Crystal; Case; Theory; Remark; Oxygen-17 quadrupolar coupling C_Q [MHz]
amorphous-phase InGaZnO4; "O atom (bonded to 2 In and 1 Zn; 2.50 Å from the defect) at interstitial H (charge +1; as a hydroxyl; nearest metals Zn at 2.5 Å, Ga at 2.5 Å, In at 2.6 Å, In at 3.4 Å and In at 3.4 Å)"; LAK on r²SCAN geometries; "such values missed their lab check; a learned potential made the glass"; 3.43